ScOs2B (Cmcm, no. 63)
functional: r2SCAN
total magnetic moment per atom: 0.00 Bohr magnetons per atom

Pt2GeP2S (Pc, no. 7)
functional: HSE06
total magnetic moment per atom: 0.00 Bohr magnetons per atom

SrLaNb2O3N3 (P1)
functional: HSE06
total magnetic moment per atom: 0.00 Bohr magnetons per atom

W5Be2Si (I4/mcm)
functional: r2SCAN
total magnetic moment per atom: 0.00 Bohr magnetons per atom

magnesium gallium selenide (MgGa2Se4) (I-4, no. 82)
functional: r2SCAN+rVV10
total magnetic moment per atom: 0.00 Bohr magnetons per atom

LiAg3Si2O6 (P21)
functional: r2SCAN+rVV10
total magnetic moment per atom: 0.00 Bohr magnetons per atom

AgHg2AlSe4 (I-42m, no. 121)
functional: HSE06+D3
total magnetic moment per atom: 0.00 Bohr magnetons per atom

manganese bismuth (MnBi) (P63/mmc, no. 194)
functional: r2SCAN
total magnetic moment per atom: 2.02 Bohr magnetons per atom
measured: MnBi (NiAs type, P63/mmc): saturation moment per atom 1.98 μB (annealed above 200 C)

La3MnO7 (Cmcm)
functional: r2SCAN
total magnetic moment per atom: 0.18 Bohr magnetons per atom

Na5Cd12In12 (P-6m2, no. 187)
functional: r2SCAN
total magnetic moment per atom: 0.00 Bohr magnetons per atom

Ba3LaIr (P4/mmm, no. 123)
functional: r2SCAN
total magnetic moment per atom: 0.04 Bohr magnetons per atom

LiMg4Cu4Ge4 (P-42m, no. 111)
functional: r2SCAN+rVV10
total magnetic moment per atom: 0.00 Bohr magnetons per atom